When an O atom (bonded to H and C, and to Ir of the surface) of intact adsorbed tBuOH on bare Ir(111) slab (coverage 0.98 per nm²) is calculated with r2SCAN ΔSCF on r2SCAN+rVV10 geometries (remark: not checked against measurements), the core-level O 1s binding-energy shift (relative to O bonded to H and C in gaseous tBuOH, after adding the adsorbate-free surface's work function) is -0.33 eV, the initial-state part of the O 1s shift (relative to O bonded to H and C in gaseous tBuOH, after adding the adsorbate-free surface's work function) is 2.83 eV and the final-state (screening) part of the O 1s shift (relative to O bonded to H and C in gaseous tBuOH, after adding the adsorbate-free surface's work function) is -3.16 eV.
We ran ωB97M-V/C-PCM//B3LYP-D4 on the Si-O hydrolysis step in acidic wet etching of SiO<sub>2</sub> (modeled by the Si(OH)<sub>2</sub>F-OSi(OH)<sub>3</sub> cluster) with aqueous H<sub>3</sub>O⁺ (2 further explicit waters, etchant at 1 mol/L, associative path) (remark: this method missed its lab check; probably too high, as the hydronium must stay beside the bond) and found that its activation free energy at 25 °C (largest rise from the reactants or any earlier minimum) is 88.2 kJ mol⁻¹ and its lg(k/s⁻¹) per bond from Eyring theory at 25 °C and c(etchant) = 1 mol/L is -2.7.
When the removal of one surface atom as SiCl(g) on 4H-SiC(0001), with one H on each top Si atom, after replacing 1.0 H per nm² by Cl (0.98 nm² cell) is calculated with HSE06//r2SCAN+rVV10 (remark: not checked against measurements; an upper bound; on the hexagonally stacked one of this polytype's two terraces), the removal energy at the easiest site found, with any ligands taken from the surface is 9.38 eV.
We ran HSE06 on r2SCAN+rVV10 geometries on polar orthorhombic ZrO<sub>2</sub> with Sn substituting for 6.25% of the cations ((111) film at 0% biaxial strain, one quasi-random Zr30Sn2O64 cell, uniform polarization reversal with the polar and spacer layers swapping roles) and found that its calculated band-gap energy (at the transition state) is 5.5 eV.
We ran TASK on r2SCAN+rVV10 geometries on a zero-bias junction of FE Hf<sub>0.5</sub>Zr<sub>0.5</sub>O<sub>2</sub>(001) (Pca2_1) with Ti-terminated TiN(111) on both sides (8 cation planes thick, ordered alloy, rock-salt TiN strained to fit the film, abrupt single-domain model, polarization counted from cubic fluorite, with 1/2 O removed and 1/2 N added for each outermost cation at its top interface, polarized away from the top interface) (remark: not checked against measurements; the film became distorted at an interface) and found that its E<sub>z</sub> in the film (+z along the out-of-plane polarization) is -4.7 MV/cm.
When the C<sub>As</sub>-Li<sub>i</sub> associate in GaAs (charge 0, C3v symmetry) is calculated with HSE06 at r2SCAN's lattice, the d(Li–C) at the defect (64-atom host supercell, 1 k-point) is 2.260 angstrom and the C–Ga separation averaged over 4 neighbours of the defect's carbon atom (64-site supercell, single-k-point sampling) is 2.091 angstrom.
When polar orthorhombic (Pca21) HfO2 with Sn on 6.25% of the cation sites ((111) film at +2% biaxial strain, one quasi-random Hf30Sn2O64 cell, uniform polarization reversal with oxygen crossing the cation planes, through Pbcm) is calculated with r2SCAN+rVV10, the transition-state cell volume normalized per cation site is 33.25 Å³ and the calculated band-gap energy (at the transition state) is 4.2 eV.
When an O vacancy near the interface of amorphous Al2O3 on bixbyite In2O3(001) (4.0 Å into the amorphous Al2O3 from interface 1, at a site bonded to 3 Al, Fermi level at the VBM of bixbyite In2O3, against O2 molecules) is calculated with r2SCAN (remark: one site in one model; includes a wider rearrangement of the stack; not converged with the cell's size; a lower structure may be missing; not checked against measurements), the formation energy (q = +2) is 0.31 eV.
We ran PBEsol on HSE06 geometries on the La<sub>Zr</sub>-Y<sub>Zr</sub> associate in ZrHfO<sub>4</sub> (No. 7) (polar orthorhombic phase, Hf and Zr in alternate (001) planes, charge -1, spin 1/2, about C1 symmetry, nucleus: La with 8 O at 2.29 to 2.94 Å, part of the defect, 2.29 Å from the atom with the most spin) (remark: this charge is never the stable one; the isotropic part lacks core polarization) and found that its isotropic hyperfine constant a<sub>iso</sub> of ¹³⁹La is 80.2 MHz and its anisotropic ¹³⁹La hyperfine coupling constant b (A∥ = a + 2b) is 57.7 MHz.
We ran rev-vdW-DF2 on the band of the scissor of NH2 bonded to Si (3 modes per cell) at the reacting site before the step N-H* + Ru(EtCp)(dmpd) → N-Ru(EtCp)* + Hdmpd (dmpd = 2,4-dimethylpentadienyl) on β-Si3N4(0001) with 6.0 NH2 and 6.0 NH per nm² (1.5 nm² cell) (remark: such values missed their lab check in r2SCAN+rVV10) and found that its intensity-weighted band center in the harmonic approximation is 1481 cm-1.
We ran r2SCAN+rVV10 on a bilayer of H-WSeTe (Te-W-Se from the bottom) on H-WSeTe (Se-W-Te from the bottom) with its upper layer shifted 1/6 of the cell's long diagonal from AbA AbA stacking (sites lettered from the bottom, anions in capitals, AbA BcB is at 1/3) (remark: not checked against measurements) and found that its relative energy with respect to AbA BcB stacking is 41.85 meV per unit cell, its interlayer gap Δz between the interfacial atomic planes is 4.018 angstrom and its electrostatic potential difference (vacuum above minus vacuum below) is -4.5 mV.
When the product complex of the gas-phase protolysis Hf(N(CH3)2)3Cp + N2H4 → Hf(N(CH3)2)2(NH2NH)Cp + HN(CH3)2 (singlet) is calculated with ωB97X-D3(BJ), the Hf–N separation for the bond that undergoes scission in the reaction is 2.57 angstrom, the Mayer bond order of the Hf–N bond broken in the reaction is 0.23, the H–N separation for the bond that undergoes scission in the reaction is 3.11 angstrom, the Mayer bond order of the H–N bond broken in the reaction is 0.00, the d(Hf–N) for the bond formed by the reaction is 2.10 angstrom and the Mayer bond order of the Hf–N bond formed in the reaction is 1.31.